Crystal & System & Method & Remark & Result \\
\hline
zinc-blende AlP & Gd$_\text{Al}$, chemical potentials referenced to the elemental phases & r2SCAN with HSE06 band edges & the guest's 4f shell is frozen; not checked against measurements & formation energy with the Fermi level at midgap 0.20 eV; defect charge state q (E$_F$ at midgap) 0.00 e \\
Zn$_2$SnO$_4$ (P$_{4122}$), with 12.5% of Sn replaced by Ce (1.5 × 10^21 cm^-3) & periodic dopants in the neutral charge state, lattice vectors of the r2SCAN-relaxed undoped host, spin-orbit effects omitted & r2SCAN meta-GGA & not checked against measurements & impurity potential seen by electrons 1.69 eV from E$_C$ at a crystal momentum transfer of 0.81 Å⁻¹ (rms matrix element × V$_{cell}$) 35 eV Å³ \\
epitaxial Os film lattice-matched in plane to bare cubic TaN(100) & - & r2SCAN+rVV10 & this method missed its lab check on wetting; depends on the slab's thickness, as the crystal is unstable; includes a change of the substrate itself; a soft, vacancy-free slab, unlike the real crystal & ΔE per atom for adding monolayer 2 from unstrained bulk metal 0.68 eV \\
atomic chlorine incorporated interstitially just below the (100)-oriented Cu surface & Cl in its lowest-energy position at 2.15–4.3 Å depth, 1.7 atoms nm⁻² & rev-vdW-DF2 & metastable, as a structure with a displaced host atom lies over 1 eV lower & ν$_{min}$(Cl) (lowest of 3 modes, fixed host) 257 cm^-1; Cl vib. freq. (fixed host, 2nd highest of 3 modes) 259 cm^-1; Cl vibrational frequency (highest of three modes, frozen lattice) 310 cm^-1 \\